DFT results

Formula & Symmetry & System & Method & Remark & Result \\
\hline
Au4 Sc1 V1 & P4/mmm & Zn$_\text{Au}$ (next to 5 Au, 4 Sc and 1 V), on 1 of 16 sublattice sites & r²SCAN+rVV10 & - & DOS within ~0.4 eV of E$_F$ 0.434 states/eV per atom; spin polarization near the Fermi level 33.15 %; net spin magnetization integrated over the cell 7.65 μB; maximum spin magnetic moment on a single atom 2.211 μB \\
C1 Ca2 Co1 & I$\bar{4}$2d & Sr$_\text{Ca}$, on 1 of 12 sublattice sites & HSE & - & DOS within ~0.4 eV of E$_F$ 0.503 states/eV per atom \\
Co1 F6 In1 & R$\bar{3}$ & neutral In$_\text{i}$, 32-atom simulation cell & r²SCAN+rVV10 & doubtful: the cells may differ in a second way, such as a distortion that only some of them made, so their differences needn't come from the stated change & DOS within ~0.4 eV of E$_F$ 0.181 states/eV per atom \\
Pt3Al & I4/mcm & Bi substituting for Al, 1 in 8 & HSE & - & DOS within ~0.4 eV of E$_F$ 0.403 states/eV per atom \\